When a (110) slab of TiMo$_{2}$ (with a thickness of about 11 Å) is calculated with DFT (PBEsol), the calculated energy band gap is 0.0 eV.
We ran DFT (PBEsol) on the BaIrP(110) surface (Cmce) (film thickness 9.1 Å) and found that its calculated energy band gap is 0.0 eV.
When Ba$_{2}$SrPb$_{2}$Nb$_{4}$O$_{15}$ (P3m1) is calculated with r2SCANh, the calculated energy band gap is 4.0 eV.
When the ScAlGe(100) surface (Cmcm) (film thickness 9.8 Å) is calculated with hybrid DFT (HSE06), the calculated energy band gap is 0.0 eV.